Simulation summary

| Compound | System | Functional | Remark | a_iso(⁹¹Zr) [MHz] |
|---|---|---|---|---|
| m-ZrO2 | Nb_Zr–O_i center, charge 0, spin 1/2, about C1 symmetry, nucleus: Zr with 7 O at 2.06 to 2.30 Å, 3.13 Å from the atom with the most spin | DD-PBE0 on HSE06 geometries | this charge is never the stable one; the isotropic part is numerically unsure by about 3 MHz; the isotropic part lacks core polarization | 5.98 |